## YTaN₂O (Ima2)
DFT (r2SCAN) results
hole effective mass (harmonic mean over directions): 1.534 m_e